DFT results

At the DFT-HSE06 level, Ba3SrS4 [Pm-3m, #221] (remark: doubtful: it includes the strain energy of another functional's geometry) shows an excess enthalpy over a mechanical mixture of Fm-3m BaS and Fm-3m SrS of 21.05 meV/atom.
At the DFT-HSE06 level, BaSr3S4 [Pm-3m, #221] (remark: doubtful: it includes the strain energy of another functional's geometry) shows an excess enthalpy over a mechanical mixture of Fm-3m BaS and Fm-3m SrS of 25.19 meV/atom.